First-principles data

When SrAg₂GeS₄ (I222, No. 23) is calculated with HSE, the HSE06 Fermi surface complexity factor for electrons is 1, the smallest principal electron effective mass (HSE06) is 0.19 m0, the maximum eigenvalue of the electron effective mass tensor at the HSE06 level is 0.41 m0, the smallest HSE06-calculated vertical energy difference between the electron band and the next band near the CB edge is 1.54 eV, the assured n-type complexity factor calculated with the HSE06 hybrid functional is 1 and the assured electron DOS mass mde calculated with the HSE06 hybrid functional is 0.27 m0. When chalcopyrite AgAlSe2 (I-42d) is calculated with HSE, the HSE06 Fermi surface complexity factor for electrons is 1, the smallest principal electron effective mass (HSE06) is 0.17 m0, the maximum eigenvalue of the electron effective mass tensor at the HSE06 level is 0.18 m0, the smallest HSE06-calculated vertical energy difference between the electron band and the next band near the CB edge is 0.95 eV, the assured n-type complexity factor calculated with the HSE06 hybrid functional is 1 and the assured electron DOS mass mde calculated with the HSE06 hybrid functional is 0.17 m0. When Al₂GeSe (I4̄2d, No. 122) is calculated with HSE, the HSE06 Fermi surface complexity factor for electrons is 1.8, the smallest principal electron effective mass (HSE06) is 0.34 m0, the maximum eigenvalue of the electron effective mass tensor at the HSE06 level is 0.45 m0, the smallest HSE06-calculated vertical energy difference between the electron band and the next band near the CB edge is 0.00 eV, the assured n-type complexity factor calculated with the HSE06 hybrid functional is 1.8 and the assured electron DOS mass mde calculated with the HSE06 hybrid functional is 0.59 m0. We ran HSE on ZnIn₂Te₄ (zinc indium telluride) (I4̄, No. 82) and found that its HSE06 Fermi surface complexity factor for electrons is 0.9, its smallest principal electron effective mass (HSE06) is 0.14 m0, its maximum eigenvalue of the electron effective mass tensor at the HSE06 level is 0.19 m0, its smallest HSE06-calculated vertical energy difference between the electron band and the next band near the CB edge is 0.23 eV, its assured n-type complexity factor calculated with the HSE06 hybrid functional is 0.9 and its assured electron DOS mass mde calculated with the HSE06 hybrid functional is 0.14 m0. When K₂Zn₆O₇ (potassium zinc oxide) (P4₂/mnm, No. 136) is calculated with HSE, the HSE06 Fermi surface complexity factor for electrons is 1, the smallest principal electron effective mass (HSE06) is 0.29 m0, the maximum eigenvalue of the electron effective mass tensor at the HSE06 level is 0.33 m0, the smallest HSE06-calculated vertical energy difference between the electron band and the next band near the CB edge is 1.55 eV, the assured n-type complexity factor calculated with the HSE06 hybrid functional is 0.96 and the assured electron DOS mass mde calculated with the HSE06 hybrid functional is 0.31 m0.